DFT results

Compound & Space group & experiment & Theory & Remark & ΔH_f [eV atom⁻¹] \\
\hline
Au4 Ti1 & I4/mmm, no. 139 & - & optB86b-vdW & doubtful: it includes the strain energy of another functional's geometry & -0.09 \\
MgCN2 & P63/mmc & MgCN2 (R-3m): formation enthalpy -60.3 kcal/mol (298 K) & DFT-r2SCAN & - & -0.78 \\
Al4 Co5 Mo2 Ni1 & I4/mmm, no. 139 & - & SevenNet-l3i5 (machine-learned potential) & - & -0.36 \\
ordered PbS0.5Se0.5 & C2/m, no. 12 & - & r2SCAN+rVV10+SOC & - & -0.59 \\
Rb5AgO2Te & P4/mmm & - & DFT-PBEsol & - & -0.98 \\
Al3 As4 In3 Sb2 & Cm, no. 8 & - & MS2 & doubtful: it includes the strain energy of another functional's geometry & -0.29 \\
Al5 Cu4 Rh1 & P4/m, no. 83 & - & DFT-PBEsol & - & -0.40 \\
Bi1 C1 La1 Ni2 & Cmcm, no. 63 & - & DFT-r2SCAN & - & -0.26 \\
As1 Ti6 & P-31m, no. 162 & - & MS0 & - & -0.12 \\
ordered In0.25Ga0.75P0.25Sb0.75 & Pmm2, no. 25 & - & DFT-HSE06 & - & -0.23 \\
Cd4 Pb1 S3 Se2 & Imm2, no. 44 & - & DFT-r2SCAN & - & -0.71 \\
Li3SiF7 & Cm & - & MS0 & doubtful: it includes the strain energy of another functional's geometry & -3.03 \\